Simulation summary

Task: estimate the revTPSS result for CrRu2 in C2/m.
Answer: D(E) averaged from about 0.2 eV below to about 0.2 eV above E_F 1.023 states/eV per atom